Calculated properties

When a 2D form of O6Pt2Sn (C2/m, #12) (thickness of 2 layers) is calculated with HISS+SOC, the ionisation energy is 9.01 eV. We ran DFT-PBEsol on Cu2Ge2Ni3 (R-3m, #166) and found that its formation energy from the elements is -0.20 eV per atom. We ran hybrid DFT (HSE06) on a (11-20)-oriented PbPo2Sn surface (R-3m, #166) (film thickness 9.2 Å) and found that its E_surf is 0.18 J m-2. When P-site Sb (Sb_P) (site 2 of 2) in BaCoO7P2 (P-1, #2) (on 1 of 8 sublattice sites) is calculated with hybrid DFT (HSE06), the unit cell dimension a is 5.376 angstrom, the b-axis length is 7.359 angstrom, the c-axis lattice parameter is 7.812 angstrom, the ⟨d⟩ from the doped site to its 4 NNs is 1.870 angstrom and the ΔV/V (per-atom volumes) is 1.280 %.